La6MnSb15 [Imm2] was studied in r2SCAN+rVV10, where its states at Fermi level with spin-orbit coupling equals 0.29 per eV per atom.